- amorphous AlYSiO<sub>x</sub> (Al:Y:Si = 40.5:36:23.5): a learned potential mass density ρ<sub>m</sub> 3.687 g cm⁻³, atomic density 77.07 atoms/nm³, average cation coordination number 5.065
- amorphous Ge–Te–S (23 at.% Ge, 27 at.% Te and 50 at.% S): r2SCAN+rVV10 (remark: a learned potential made the glass) material density 3.672 g cm⁻³, Young's modulus of elasticity 15.9 GPa, mean coordination number 2.50, average bond length d<sub>avg</sub> 2.361 Å, formation energy -0.156 eV per atom
- amorphous WIrPt (atomic ratio W:Ir:Pt = 50:40:10): r²SCAN (remark: a learned potential made the glass) material density 19.94 g cm⁻³, mean coordination number 12.0, average bond length d<sub>avg</sub> 2.802 Å, formation energy 0.0373 eV per atom
- amorphous Ge–Si–Sb–Te (13 at.% Ge, 20 at.% Si, 37 at.% Sb and 30 at.% Te): r2SCAN+rVV10 (remark: a learned potential made the glass) material density 5.271 g cm⁻³, Young's modulus of elasticity 32.0 GPa, mean coordination number 3.09, average bond length d<sub>avg</sub> 2.678 Å, formation energy 0.0985 eV per atom
- amorphous Si-Y-O-N (cation ratio Si:Y = 93:7, N/(N+O) = 0.69): r2SCAN+rVV10 (remark: a learned potential made the glass) material density 3.037 g cm⁻³, Young's modulus of elasticity 182 GPa, average cation coordination number 4.15, average bond length d<sub>avg</sub> 1.784 Å, formation energy -1.66 eV per atom
- amorphous AlTaLaSiO<sub>x</sub> (Al:Ta:La:Si = 35:35:20:10): a learned potential mass density ρ<sub>m</sub> 5.542 g cm⁻³, atomic density 72.37 atoms/nm³, average cation coordination number 5.431
- amorphous As10Se53Te37: r2SCAN+rVV10 (remark: a learned potential made the glass) material density 4.966 g cm⁻³, Young's modulus of elasticity 16.4 GPa, mean coordination number 2.21, average bond length d<sub>avg</sub> 2.564 Å, formation energy 0.0722 eV per atom
- amorphous SbSeS (atomic ratio Sb:Se:S = 40:30:30): r2SCAN+rVV10 (remark: a learned potential made the glass) material density 4.668 g cm⁻³, Young's modulus of elasticity 19.6 GPa, mean coordination number 2.56, average bond length d<sub>avg</sub> 2.576 Å, formation energy -0.205 eV per atom